Simulation summary

Crystal, Case, Theory, Remark, Activation barrier relative to the adsorbed state [eV], Apparent barrier referenced to separated reactants [eV], Reverse activation energy from the adsorbed products [eV], "Energetic span δE, max(E_j − E_i) with state j after state i, desorption included [eV]"
α-cristobalite SiO2(101) with 4.9 single silanols per nm², "reaction O-Hf(NEtMe)3* + H2 → O-HfH(NEtMe)2* + HNEtMe (co-reactant's ligand exchange; following O-H* + Hf(NEtMe)4 → O-Hf(NEtMe)3* + HNEtMe; the grafted Hf is bonded to one O and one OH of the surface), 1.63 nm² cell", HSE06-D3(BJ)//r2SCAN+rVV10, r2SCAN+rVV10 missed its lab check on barriers; a lower path may exist, 1.07, 0.96, 0.72, 1.07